Simulation summary

Calculations on the gas-phase reaction between VOCl3 and CH3 yielding VOCl2 and CH3Cl by abstraction with ωB97M-V//ωB97X-D3(BJ) (remark: this method missed its lab check on transition metals' reaction enthalpies) yield a 298 K reaction enthalpy of -66.9 kJ mol⁻¹, a molar Gibbs energy change on reaction at 100 °C and a pressure of 1 bar of -75.4 kJ mol⁻¹, a molar Gibbs energy change on reaction at 200 °C and a pressure of 1 bar of -76.9 kJ mol⁻¹, a molar Gibbs energy change on reaction at 300 °C and a pressure of 1 bar of -78.0 kJ mol⁻¹ and a molar Gibbs energy change on reaction at 400 °C and a pressure of 1 bar of -78.8 kJ mol⁻¹.

With CCSD(T)//ωB97X-D3(BJ), we obtain for the gas-phase ligand-exchange reaction IrCl3 + AlI3 → IrCl2I + AlClI2 (remark: not checked against measurements; strong spin-orbit coupling is left out) a 298 K reaction enthalpy of -69.8 kJ mol⁻¹.

With PBE0-D3(BJ)//ωB97X-D3(BJ), we obtain for the gas-phase ligand-exchange reaction Nb(CH3)3Cl2 + SiH3N(CH3)2 → Nb(N(CH3)2)(CH3)2Cl2 + SiH3CH3 (remark: not checked against measurements) a 298 K reaction enthalpy of -86.6 kJ mol⁻¹.

Calculations on gas-phase PH3 activation by Ru(dmbd)(CO)2 to form the oxidative addition product RuH(dmbd)(PH2)(CO)2 (dmbd: 2,3-dimethylbutadiene) with r2SCAN-D4//ωB97X-D3(BJ) (remark: the same calculation in ωB97M-V missed its lab check on transition metals' reaction enthalpies; a species has a lower, rearranged form) yield a 298 K reaction enthalpy of -60.4 kJ mol⁻¹.

With r2SCAN-D4//ωB97X-D3(BJ), we obtain for the gas-phase protolysis Hf(N(CH3)2)3Cp + N2H4 → Hf(N(CH3)2)2(NH2NH)Cp + HN(CH3)2 (remark: the same calculation in ωB97M-V missed its lab check on transition metals' reaction enthalpies) a 298 K reaction enthalpy of -24.8 kJ mol⁻¹.

With r2SCAN-D4//ωB97X-D3(BJ), we obtain for the gas-phase addition Mo((CH3)3CN)2(N(CH3)2)2 + BH3 → MoH(BH2NC(CH3)3)((CH3)3CN)(N(CH3)2)2 (remark: not checked against measurements; a species has a lower, rearranged form) a 298 K reaction enthalpy of -93.3 kJ mol⁻¹.

With PW6B95-D3(BJ)//ωB97X-D3(BJ), we obtain for the gas-phase abstraction reaction of Cl atoms with RhH(CO)4 to give Rh(CO)4 and HCl (remark: the same calculation in ωB97M-V missed its lab check on transition metals' reaction enthalpies) a 298 K reaction enthalpy of -155.9 kJ mol⁻¹.

With PW6B95-D3(BJ)//ωB97X-D3(BJ), we obtain for the gas-phase ligand-exchange reaction SiH3N(CH3)2 + SnCl4 → SiH2ClN(CH3)2 + SnHCl3 (remark: not checked against measurements) a 298 K reaction enthalpy of -44.0 kJ mol⁻¹.

With PBE0-D3(BJ)//ωB97X-D3(BJ), we obtain for the gas-phase ligand-exchange reaction Al(C2H5)2(CH3) + Zn(C2H5)2 → Al(C2H5)3 + Zn(C2H5)(CH3) (remark: not checked against measurements) a 298 K reaction enthalpy of -2.5 kJ mol⁻¹.

With CCSD(T)//ωB97X-D3(BJ), we obtain for the protolytic elimination of HF from TaF5 + HBr to form TaBrF4 in the gas phase (remark: the same calculation in ωB97M-V missed its lab check on transition metals' reaction enthalpies) a 298 K reaction enthalpy of 33.4 kJ mol⁻¹.

Calculations on the protolytic elimination of CH4 from Al(CH3)I2 + HI to form AlI3 in the gas phase with PBE0-D3(BJ)//ωB97X-D3(BJ) yield a 298 K reaction enthalpy of -133.8 kJ mol⁻¹.

With ωB97M-V//ωB97X-D3(BJ), we obtain for the gas-phase silylation Rh(MeCp)(chd) + SiH4 → Rh(SiH3)(chd) + MeCpH (MeCpH: 1-methylcyclopentadiene, chd: 1,3-cyclohexadiene) (remark: not checked against measurements) a 298 K reaction enthalpy of 194.3 kJ mol⁻¹, a molar Gibbs energy change on reaction at 100 °C and a pressure of 1 bar of 169.7 kJ mol⁻¹, a molar Gibbs energy change on reaction at 200 °C and a pressure of 1 bar of 163.0 kJ mol⁻¹, a molar Gibbs energy change on reaction at 300 °C and a pressure of 1 bar of 156.5 kJ mol⁻¹ and a molar Gibbs energy change on reaction at 400 °C and a pressure of 1 bar of 149.9 kJ mol⁻¹.

Calculations on the gas-phase ligand-exchange reaction Pt(CH2CHCH2)2 + Ga(CH3)3 → Pt(CH2CHCH2)(CH3) + Ga(CH2CHCH2)(CH3)2 with CCSD(T)//ωB97X-D3(BJ) (remark: not checked against measurements) yield a 298 K reaction enthalpy of 125.0 kJ mol⁻¹.

With ωB97M-V//ωB97X-D3(BJ), we obtain for the gas-phase reaction WCl5 + Si(NH2)(OSiH3)3 → W(NHSi(OSiH3)3)Cl4 + HCl (second reactant: a molecular model of an amino group on oxide; surface modeled: silicon oxynitride) (remark: not checked against measurements; strong spin-orbit coupling is left out) a 298 K reaction enthalpy of -33.3 kJ mol⁻¹, a molar Gibbs energy change on reaction at 100 °C and a pressure of 1 bar of -11.4 kJ mol⁻¹, a molar Gibbs energy change on reaction at 200 °C and a pressure of 1 bar of -5.5 kJ mol⁻¹, a molar Gibbs energy change on reaction at 300 °C and a pressure of 1 bar of 0.3 kJ mol⁻¹ and a molar Gibbs energy change on reaction at 400 °C and a pressure of 1 bar of 6.1 kJ mol⁻¹.

Calculations on the gas-phase ligand exchange AlH(CH3)2 + Al(N(CH3)2)3 → Al(N(CH3)2)(CH3)2 + AlH(N(CH3)2)2 with r2SCAN-D4//ωB97X-D3(BJ) (remark: not checked against measurements) yield a 298 K reaction enthalpy of -21.5 kJ mol⁻¹.

Calculations on the gas-phase protolysis SiH3N(CH3)2 + (CH3)2NNH2 → SiH2(N(CH3)2)(NHN(CH3)2) + H2 with ωB97M-V//ωB97X-D3(BJ) yield a 298 K reaction enthalpy of -63.3 kJ mol⁻¹, a molar Gibbs energy change on reaction at 100 °C and a pressure of 1 bar of -39.6 kJ mol⁻¹, a molar Gibbs energy change on reaction at 200 °C and a pressure of 1 bar of -32.9 kJ mol⁻¹, a molar Gibbs energy change on reaction at 300 °C and a pressure of 1 bar of -26.4 kJ mol⁻¹ and a molar Gibbs energy change on reaction at 400 °C and a pressure of 1 bar of -20.1 kJ mol⁻¹.

With PW6B95-D3(BJ)//ωB97X-D3(BJ), we obtain for the gas-phase oxidative-addition pathway from CoH(PF3)3 + H2 to CoH3(PF3)3 (remark: the same calculation in ωB97M-V missed its lab check on transition metals' reaction enthalpies) a 298 K reaction enthalpy of -59.9 kJ mol⁻¹.

With ωB97M-V//ωB97X-D3(BJ), we obtain for the protonolysis reaction IrCl(CO)3 + CH3CH(CH3)OH → Ir(CH3CH(CH3)O)(CO)3 + HCl in the gas phase (remark: this method missed its lab check on transition metals' reaction enthalpies) a 298 K reaction enthalpy of 88.3 kJ mol⁻¹, a molar Gibbs energy change on reaction at 100 °C and a pressure of 1 bar of 99.4 kJ mol⁻¹, a molar Gibbs energy change on reaction at 200 °C and a pressure of 1 bar of 102.9 kJ mol⁻¹, a molar Gibbs energy change on reaction at 300 °C and a pressure of 1 bar of 106.4 kJ mol⁻¹ and a molar Gibbs energy change on reaction at 400 °C and a pressure of 1 bar of 109.9 kJ mol⁻¹.

With PW6B95-D3(BJ)//ωB97X-D3(BJ), we obtain for the gas-phase abstraction Ni(EtCp)2 + CH3 → Ni(cyclo[C(CH2CH2)CHCHCHCH])(EtCp) + CH4 (remark: the same calculation in ωB97M-V missed its lab check on transition metals' reaction enthalpies) a 298 K reaction enthalpy of -20.1 kJ mol⁻¹.

Calculations on the gas-phase ligand exchange MoO2(acac)2 + SiH2I2 → MoO2(acac)I + SiH2IOC(CH3)(CHC(CH3)(O)) (acac: acetylacetonate) with r2SCAN-D4//ωB97X-D3(BJ) (remark: not checked against measurements) yield a 298 K reaction enthalpy of 21.9 kJ mol⁻¹.

Calculations on the protolytic elimination of HF from RuHF4 + H2 to form RuH2F3 in the gas phase with r2SCAN-D4//ωB97X-D3(BJ) (remark: the same calculation in ωB97M-V missed its lab check on transition metals' reaction enthalpies; a species has a lower, rearranged form; a species is a high-lying doublet, not what would really form) yield a 298 K reaction enthalpy of 129.4 kJ mol⁻¹.

Calculations on the protolytic elimination of CH4 from In(CH3O)2(CH3) + CH3OH to form In(CH3O)3 in the gas phase with PW6B95-D3(BJ)//ωB97X-D3(BJ) yield a 298 K reaction enthalpy of -22.2 kJ mol⁻¹.

With PW6B95-D3(BJ)//ωB97X-D3(BJ), we obtain for the gas-phase insertion pathway from TaI5 + GeH2 to Ta(GeH2I)I4 (remark: the same calculation in ωB97M-V missed its lab check on transition metals' reaction enthalpies; the bond is only partly broken in the product) a 298 K reaction enthalpy of -190.0 kJ mol⁻¹.

With PW6B95-D3(BJ)//ωB97X-D3(BJ), we obtain for the gas-phase ligand-exchange reaction (η5-C5H5)Ni(C3H5) + SiCl(CH3)3 → (η5-C5H5)NiCl + Si(CH2CHCH2)(CH3)3 (remark: not checked against measurements) a 298 K reaction enthalpy of 33.8 kJ mol⁻¹.